Computed values

calcium zinc antimonide Ca2ZnSb2 [P2_1/c] | r2SCAN+rVV10 | energy above the ground-state hull: 11 meV/atom | cohesive energy Ec: 3.29 eV per atom | density: 4.66 g/cm3 | formation enthalpy with spin-orbit coupling: -0.945 eV per atom
copper aluminum selenide Cu3Al14Se24 [Cm] | r²SCAN | net magnetic moment μ: 0.00 μB per atom
sodium cerium vanadium oxide Na2CeVO4 [P2/m] | r2SCAN+U shifted to the HSE06 gap | theoretical energy difference ΔE (absorption onset minus band gap): 0.07 eV | photon energy hν at the 10 per micron onset of direct absorption: 1.99 eV | photovoltaic efficiency limit of a 0.5 μm film from direct optical transitions: 21.7 %
CaMg5Cl12 [C2/m] | r2SCAN+rVV10 | electron effective mass me* along the a direction: 0.37 m_0 | electron effective mass along [010]: 0.37 m_0 | me* (⊥ ab): 0.50 m_0
Ba-Mg-Ag compound Ba5MgAg4 [P4/mmm] | r²SCAN | interband ε2 at 0.5 eV: 26 | interband ε2 at 0.75 eV: 8.3 | interband ε2 at 1 eV: 6.5 | interband ε2 at 1.25 eV: 6.6 | interband ε2 at 1.5 eV: 6.1 | interband ε2 at 2 eV: 6.5
Er2NiAs2 [P63/mmc] | HSE06 (remark: 4f levels left out) | theoretical band gap: 0.00 eV
rubidium copper oxide Rb6Cu2O5 [Cm] | HSE06 | largest magnitude of the magnetisation integrated over one Cu-centred atomic sphere: 0.65 Bohr magnetons | largest magnitude of the magnetisation integrated over one O-centred atomic sphere: 0.18 Bohr magnetons
barium indium zirconium oxide Ba2InZrO6 [P4/mmm] | r²SCAN | CIE L*: 26 | a* coordinate in CIELAB color space: -7 | CIELAB b*: -12 | C*ab: 14
CsCdIBr2 [P2_1/m] | r2SCAN+rVV10 | electron density-of-states effective mass: 0.45 m_0 | conduction-band effective DOS at room temperature: 7.6e+18 cm^-3 | energy separation between the two lowest conduction bands: 0.40 eV | effective mass of holes: 4.4 m_0 | mdh*: 5.0 m_0 | effective density of states at the valence band edge at room temperature: 2.8e+20 cm^-3
C10H11Br3N4NiO [P-1] | r2SCAN+rVV10 | formation energy from the elements: -0.19 eV per atom
Ba-Sr compound Ba5Sr4 [I4/mmm] | r²SCAN | cell volume per atom: 62.2 A^3/atom
calcium gallium arsenide Ca3GaAs3 [Cmce] | HSE06 | theoretical band gap: 1.03 eV
cobalt manganese titanium oxide CoMn2TiO6 [R3] | r2SCAN+U | electron density-of-states effective mass: 6.6 m_0 | conduction-band effective DOS at room temperature: 4.3e+20 cm^-3 | splitting between the lowest CB and the next like-spin CB: 0.15 eV | spin splitting between the conduction band edges: 1.05 eV | effective mass of holes: 1.5 m_0 | mdh*: 3.8 m_0
La-Pt-Al compound LaPt2Al9 [I4_1/amd] | r²SCAN | CIE L*: 84 | a* coordinate in CIELAB color space: 0.00 | CIELAB b*: 1 | C*ab: 2
Ca-Mg-Co compound CaMg14Co [Pm] | r²SCAN | Ca-3d N(EF) per eV per Ca atom: 0.76 | Co-3d N(EF) per eV per Co atom: 0.43
potassium titanium phosphide K2TiP2 [Ibam] | r2SCAN+rVV10 | size of the Ti NMR quadrupolar coupling CQ: 30.7 MHz | highest zero-field quadrupole resonance frequency of the Ti nuclei: 6.57 MHz | electric field gradient Vzz at P: 4.00 ×10²¹ V/m² | P quadrupolar asymmetry parameter ηQ: 0.26
Cr-Co-Pt compound CrCo2Pt9 [P4/mmm] | r²SCAN | density of states at the Fermi level with spin-orbit coupling: 1.11 per eV per atom | E_coh with spin-orbit coupling: 5.10 eV per atom
strontium uranium nitride Sr2UN3 [Fddd] | r²SCAN | electron density-of-states effective mass: 1.2 m_0 | conduction-band effective DOS at room temperature: 3.3e+19 cm^-3 | splitting between the lowest CB and the next like-spin CB: 0.00 eV | mdh*: 31 m_0 | effective density of states at the valence band edge at room temperature: 4.4e+21 cm^-3 | valence-band separation Ev1 − Ev2 within the VBM spin channel: 0.00 eV
rubidium strontium plutonium oxide Rb3Sr2PuO6 [C2/m] | r²SCAN | valence-band separation Ev1 − Ev2 within the VBM spin channel: 0.00 eV
zirconium copper arsenide ZrCuAs2 [I4/mmm] | r²SCAN | Zr-4d N(EF) per eV per Zr atom: 0.73 | Cu-3d N(EF) per eV per Cu atom: 0.065 | As-4s N(EF) per eV per As atom: 0.028 | As-4p N(EF) per eV per As atom: 0.16
W2MnB2 [P4/mbm] | r²SCAN | stiffness coefficient c11: 546 GPa | stiffness coefficient c12: 171 GPa | stiffness coefficient c13: 208 GPa | stiffness coefficient c33: 558 GPa | stiffness coefficient c44: 251 GPa | stiffness coefficient c66: 196 GPa
C12H22CaO14 [C2] | r2SCAN+rVV10 | energy above the ground-state hull: 182 meV/atom | cohesive energy Ec: 4.59 eV per atom | density: 1.81 g/cm3
KCrP2Se5S2 [C2] | r2SCAN+rVV10 | electron density-of-states effective mass: 7.4 m_0 | conduction-band effective DOS at room temperature: 5e+20 cm^-3 | splitting between the lowest CB and the next like-spin CB: 0.03 eV | effective mass of holes: 5.5 m_0 | mdh*: 7.0 m_0 | effective density of states at the valence band edge at room temperature: 4.6e+20 cm^-3
Co(OH)2 [C2/m] | r2SCAN+U+rVV10 | energy above the ground-state hull: 0.0 meV/atom | density: 3.91 g/cm3 [experiment: Co(OH)2 (β, C6 type, P-3m1): density 3.81 g/cm³]